Simulation summary

Task: estimate the r2SCAN+D3(BJ) result for a neutral Se-on-S antisite in W3MoS2Se6 (space group Cm) (24-atom cell).
Answer: average outward relaxation of the first-neighbor shell around the defect 0.023 Å and largest displacement of a host atom 0.025 Å

Q: What does r²SCAN give for a neutral Mg-on-Au antisite (site 2 of 5) in MgMnAu₁₄ (space group P4/mmm) (supercell size: 32 atoms)?
A: The average outward relaxation of the first-neighbor shell around the defect is -0.029 Å and the largest displacement of a host atom is 0.029 Å.

Task: estimate the r²SCAN result for a neutral Ni vacancy defect (site 2 of 3) in Ca₂MnNi₄As₃ (space group P4̄m2) (supercell size: 30 atoms) (remark: not the ground state).
Answer: average outward relaxation of the first-neighbor shell around the defect 0.012 Å and largest displacement of a host atom 0.084 Å

Q: What does GGA-PBEsol give for a neutral Y vacancy defect in YPt₂Zn (space group P4/mmm) (supercell size: 32 atoms)?
A: The average outward relaxation of the first-neighbor shell around the defect is 0.008 Å and the largest displacement of a host atom is 0.480 Å.

Q: What does r²SCAN give for a neutral Si-on-Sn antisite in SnGeSi₄ (space group P3̄m1) (supercell size: 36 atoms)?
A: The average outward relaxation of the first-neighbor shell around the defect is -0.176 Å and the largest displacement of a host atom is 0.195 Å.

Q: What does r²SCAN give for a neutral Ni vacancy (site 5 of 7) in CoPdNi14 (space group Amm2) (48-atom cell)?
A: The average outward relaxation of the first-neighbor shell around the defect is -0.027 Å and the largest displacement of a host atom is 0.088 Å.

Q: What does r²SCAN give for a neutral Al-on-Y antisite (next to 6 B, 12 Ni and 2 Y) in YNi₃AlB (space group P6/mmm) (supercell size: 36 atoms)?
A: The average outward relaxation of the first-neighbor shell around the defect is -0.060 Å and the largest displacement of a host atom is 0.160 Å.

Q: What does HSE06 give for a neutral In-on-Ga antisite (site 2 of 2) in In2Ga3AlAs6 (space group Pmm2) (48-atom cell)?
A: The average outward relaxation of the first-neighbor shell around the defect is 0.136 Å and the largest displacement of a host atom is 0.141 Å.

Task: estimate the r²SCAN result for a neutral Te vacancy defect (site 4 of 5) in MgHg₄Te₅ (space group R3m) (supercell size: 40 atoms) (remark: doubtful: the result may have an error that comes from the set-up or the analysis).
Answer: average outward relaxation of the first-neighbor shell around the defect -0.456 Å

Q: What does r²SCAN give for a neutral Al-on-Ir antisite in IrCoNi2Al4 (space group I4mm) (32-atom cell)?
A: The average outward relaxation of the first-neighbor shell around the defect is 0.032 Å and the largest displacement of a host atom is 0.104 Å.

Q: What does HSE06 give for a neutral O vacancy defect (site 2 of 3) in cobalt metagermanate (space group C2/c) (supercell size: 40 atoms) (remark: doubtful: the result may have an error that comes from the set-up or the analysis)?
A: The average outward relaxation of the first-neighbor shell around the defect is -0.244 Å.

Task: estimate the r²SCAN result for a neutral Ti vacancy defect in Ca₂TiVO₆ (space group C2/m) (supercell size: 40 atoms).
Answer: average outward relaxation of the first-neighbor shell around the defect 0.181 Å and largest displacement of a host atom 0.371 Å